Computed values

crystal  case  method  remark  result
Si(100)-(2×1), with one Cl on each dimer atom  etch step (*Si)2(*SiCl)SiCl + Br(g) → Si-Br-Si, with the radical bridging the two atoms whose bond has parted (Br• breaking the Si-Si dimer bond), 1.18 nm² cell  HSE06-D3(BJ)//r2SCAN+rVV10 with a ωB97M-V cluster correction  r2SCAN+rVV10 missed its lab check on barriers; a barrierless path may exist; other bonds change too; semilocal DFT tends to lower or remove radicals' barriers; the path was followed in a higher electronic state; the saddle covers only part of the step  barrier height measured from the adsorbed state 0.26 eV
β-Si<sub>3</sub>N<sub>4</sub>(0001) surface with 6.0 NH<sub>2</sub> groups and 6.0 NH groups per nm²  etch step (*N)2(*NH)SiBr + HF(g) + H2O(g) → (*N)2(*NH)SiF + HBr(g) + H2O(g) (HF replacing Br, with H2O as the proton's relay), 1.50 nm² cell  HSE06-D3(BJ)//r2SCAN+rVV10 with a ωB97M-V cluster correction  r2SCAN+rVV10 missed its lab check on barriers; a higher saddle may lie on the way; a proton is already shared or passed in the adsorbed state; the saddle covers only part of the step  barrier height ΔE‡ above the adsorbed pre-reaction complex 1.79 eV